compound & space group & case & theory & remark & result \\
\hline
VNbO$_4$ & P2$_1$/c & spin polarisation off & PW91 & - & near-Fermi-level density of states (DOS, window half-width ≈ 0.4 eV) 0.751 states/eV per atom \\
OsRh$_3$B$_8$ & Amm2 & (001) in-plane biaxial strain of -2.4%, no out-of-plane cell relaxation & r2SCAN meta-GGA & - & near-Fermi-level density of states (DOS, window half-width ≈ 0.4 eV) 0.386 states/eV per atom \\
Ga$_6$N$_5$P & P3m1 & (0001) in-plane biaxial strain of +3%, no out-of-plane cell relaxation & GGA-PBEsol & - & near-Fermi-level density of states (DOS, window half-width ≈ 0.4 eV) 0.043 states/eV per atom; E$_{strained}$ − E$_{unstrained}$ 24.51 meV atom⁻¹; average in-plane stress (tensile positive) 9.804 GPa \\
In$_3$Ti$_2$AlO$_9$ & P-3m1 & - & AM05 & - & near-Fermi-level density of states (DOS, window half-width ≈ 0.4 eV) 0.174 states/eV per atom \\
Au$_4$Cu$_2$Pd$_3$Sb$_3$ & P3m1 & - & GGA-PBE & - & near-Fermi-level density of states (DOS, window half-width ≈ 0.4 eV) 0.488 states/eV per atom \\
trigonal NbW2ReS8 & #156 & - & PBE+D3(BJ) & - & near-Fermi-level density of states (DOS, window half-width ≈ 0.4 eV) 0.362 states/eV per atom; spin polarization near the Fermi level 11.70 % \\
Ba$_2$Sr$_2$Sn$_3$Si$_5$ & Cm & -3% isotropic strain within the (001) plane & GGA-PBE & - & near-Fermi-level density of states (DOS, window half-width ≈ 0.4 eV) 0.248 states/eV per atom; E$_{strained}$ − E$_{unstrained}$ 13.35 meV atom⁻¹; average in-plane stress (tensile positive) -2.289 GPa \\
ZrMo2N3 & P6322 & -1.2% biaxial strain in the (11-20) plane & r2SCAN meta-GGA & - & near-Fermi-level density of states (DOS, window half-width ≈ 0.4 eV) 0.392 states/eV per atom \\
CoAgP$_4$ & P2$_1$/c & same cell size and shape as CoAgAs$_4$ & SCAN & - & near-Fermi-level density of states (DOS, window half-width ≈ 0.4 eV) 0.447 states/eV per atom \\
Ge$_3$Si$_5$C$_4$ & P3m1 & 1.5 GPa & rSCAN & - & near-Fermi-level density of states (DOS, window half-width ≈ 0.4 eV) 0.202 states/eV per atom \\
Pd4Au3Ag2Sn3 & P-3m1 & +2.4% biaxial strain in the (11-20) plane & rSCAN & - & near-Fermi-level density of states (DOS, window half-width ≈ 0.4 eV) 0.381 states/eV per atom \\
YBi$_2$ & Cmce & under +3.6% shear between [001] and [100] & GGA-PBEsol & - & near-Fermi-level density of states (DOS, window half-width ≈ 0.4 eV) 0.431 states/eV per atom; E$_{strained}$ − E$_{unstrained}$ 0.811 meV atom⁻¹; shearing stress 0.106 GPa \\
indium (In) & R-3m & - & PBE+rVV10L & doubtful: it relaxed to a cell whose proportions differ from the given one's by over 8% & near-Fermi-level density of states (DOS, window half-width ≈ 0.4 eV) 0.454 states/eV per atom \\
RbNb$_2$O$_6$ & Fd-3m & - & PW91 & - & near-Fermi-level density of states (DOS, window half-width ≈ 0.4 eV) 0.554 states/eV per atom \\
Sn$_3$V$_3$P$_8$ & P-6 & 1 GPa & GGA-PBE & - & near-Fermi-level density of states (DOS, window half-width ≈ 0.4 eV) 0.571 states/eV per atom; spin polarization near the Fermi level 21.24 %; highest spin moment of any atom 0.747 μ_B \\
TaWMo$_2$S$_8$ & Pmm2 & uniaxial strain ∥ [100]: +3.6%, transverse dimensions constant & GFN1-xTB (tight binding) & - & near-Fermi-level density of states (DOS, window half-width ≈ 0.4 eV) 0.281 states/eV per atom; E$_{strained}$ − E$_{unstrained}$ 10.54 meV atom⁻¹; longitudinal stress in uniaxial tension (+) or compression (−) 5.080 GPa \\